At the rVV10 level, orthorhombic InGaS$_{2}$Se [Cmc2$_{1}$] (uniaxial strain ε = -1.5% along [010]) shows a volume of 24.0 Å³/atom.